Computed values

crystal  space group  theory  elastic Debye temperature θ_D [K]
Sn4AuPtMg2Ba4  Imm2  GGA-PBEsol  156.1